[r²SCAN] complex of added hydrogen and a trivalent carbon center (back-bonded to three Si) near the interface in structural model 4 of SiO2-covered polar-face 4H-SiC, 0.9 Å into the 4H-SiC from interface 2, the C face, (000-1), of 4H-SiC against SiO2 (remark: one site in one model; a lower structure may be missing; the same calculation in HSE06 missed its lab check): reaction energy ΔE for passivation with H2 molecules as the atom reservoir (ΔE < 0 if exothermic, E_F at midgap in 4H-SiC) = -2.02 eV